A (11-20)-oriented film of ZnIrLa (roughly 11 Å in thickness, outermost Ir sites occupied by Pt) was studied in N12, where its electron work function equals 3.06 eV.
Within DFT-PBEsol, a (110) slab of orthorhombic Zn3Ca2Ge [No. 26] (7.6 Å thin film) is found to have an electron work function of 4.26 eV.
A (101) slab of tetragonal CuAg4La5 [No. 123] (3.6 Å thin film) was studied in DFT-r2SCAN, where its electron work function equals 3.17 eV.
A (101)-oriented film of Pt2Hf (~13 Å slab cut parallel to {301} of the tetragonal parent structure, with Pd occupying the outermost Pt sites) was studied in HISS+SOC, where its electron work function equals 4.27 eV.
Within DFT-PBEsol, Al_Ge (4-fold site) in a sheet of Ge2Te3 (25% Al doping) is found to have an electron work function of 4.95 eV.
Within DFT-r2SCAN, a (100) slab of tetragonal NpOSe [No. 129] (9.5 Å thin film) (remark: doubtful) is found to have an electron work function of 4.83 eV.
Within DFT-r2SCAN, a (110) slab of tetragonal Zr5Sc4 [No. 139] (13.5 Å thin film) is found to have an electron work function of 3.11 eV.
Within DFT-HSE06, a (110) slab of tetragonal Ru5NbTi4 [No. 123] (8.7 Å thin film) is found to have an electron work function of 4.58 eV.
The (10-10) surface of alpha-NiS [P63/mmc] (8.8 Å film) was studied in DFT-r2SCAN, where its electron work function equals 5.48 eV.
The (311) surface of Fe3Ge [Pm-3m] (4.3 Å film) was studied in DFT-PBEsol (remark: doubtful: the cells may differ in a second way, such as a distortion that only some of them made, so their differences needn't come from the stated change), where its electron work function equals 4.56 eV.
Within DFT-r2SCAN, the (110) surface of NiCuZnAl [F-43m] (8.2 Å film) is found to have an electron work function of 4.76 eV.
A (100) slab of tetragonal NaCsSb [No. 139] (10.9 Å thin film) was studied in DFT-r2SCAN, where its electron work function equals 2.46 eV.
A (10-11) slab of trigonal In7Mg2 [No. 162] (8.4 Å thin film) was studied in DFT-r2SCAN, where its electron work function equals 3.93 eV.
A (10-10) slab of rhombohedral Sc2SiTe [No. 166] (3.4 Å thin film) was studied in DFT (LDA) (remark: doubtful), where its electron work function equals 4.53 eV.
Within DFT-r2SCAN, a (110)-oriented film of Cu2PdPt (roughly 8 Å in thickness, outermost Cu sites occupied by Ag) is found to have an electron work function of 4.84 eV.
A (001) slab of orthorhombic VTi3 [No. 63] (8.5 Å thin film) was studied in DFT-r2SCAN, where its electron work function equals 4.21 eV.
Within DFT-r2SCAN, the (0001) surface of Co3Ga4 [R-3m] (12.8 Å film) is found to have an electron work function of 4.79 eV.
The (001) surface of Y2GaTe [Cmcm] (8.2 Å film) was studied in DFT-HSE06, where its electron work function equals 3.23 eV.
A (010) slab of monoclinic SnRuCe [No. 12] (7.1 Å thin film) was studied in DFT-r2SCAN, where its electron work function equals 3.69 eV.
Within DFT-PBEsol, a (11-20) slab of rhombohedral BiSnIn2Au2 [No. 160] (4.6 Å thin film) is found to have an electron work function of 4.21 eV.
The (110) surface of TiTcCoSn [F-43m] (4.3 Å film) was studied in DFT-PBEsol, where its electron work function equals 4.36 eV.
A (110) slab of cubic GaCoRhMn [No. 216] (6.2 Å thin film) was studied in DFT-r2SCAN (remark: doubtful), where its electron work function equals 4.56 eV.
Within BEEF-vdW, a (11-20) slab of rhombohedral RhV2C [No. 160] (5.7 Å thin film) is found to have an electron work function of 4.34 eV.
Within HSEsol, a (110) slab of tetragonal Ni2CoFe2Mn [No. 99] (6.9 Å thin film) is found to have an electron work function of 4.38 eV.
Within r2SCAN+D3(BJ)-ATM, a (11-20) slab of trigonal In2CaGe2 [No. 164] (8.9 Å thin film) (remark: doubtful) is found to have an electron work function of 3.88 eV.
Within DFT-PBEsol, a (10-10) slab of hexagonal Pd3Ti3Ge2Si [No. 189] (22.6 Å thin film) is found to have an electron work function of 3.79 eV.
A (11-20) slab of hexagonal RhRu5 [No. 187] (8.1 Å thin film) was studied in DFT-r2SCAN, where its electron work function equals 4.41 eV.
A free-standing 2D crystal of monoclinic ZrHf4STe9 [No. 8] (2-layer stack) was studied in r2SCAN+D3(BJ)-ATM, where its electron work function equals 4.90 eV.
Within DFT-r2SCAN, the (11-20) surface of Zr2AlN [R-3m] (4.8 Å film) is found to have an electron work function of 3.39 eV.
Within DFT (LDA), a (110) slab of orthorhombic AlGa2Sr [No. 62] (9.1 Å thin film) is found to have an electron work function of 3.68 eV.
The (010) surface of NaNiO2 [Pmmn] (11.3 Å film) was studied in BEEF-vdW, where its electron work function equals 4.32 eV.
A (001) slab of orthorhombic SnCa2Ba [No. 63] (9.0 Å thin film) was studied in DFT-PBEsol, where its electron work function equals 2.45 eV.